First-principles data

Calculations on an interstitial chlorine atom in copper dialuminide (CuAl$_{2}$) (I4/mcm, tetragonal) (most stable position, Cl coordination: 4 Al) with r2SCAN yield a shortest Cl-Al distance of 2.35 Å and a distance of Cl from the nearest ideal Al site of 1.81 Å.